Computed values

| Compound | Space group | System | Theory | Surface energy [J/m²] |
|---|---|---|---|---|
| hexagonal yttrium cobalt germanide (Y₂Co₃Ge) | P6₃/mmc | (101̄0) face, t_film = 4.5 Å | r2SCAN meta-GGA | 1.16 |
| TiZnGa | P-6m2 | (11-20) surface, 16.7 Å film | PET-OMat-S (machine-learned potential) | 1.30 |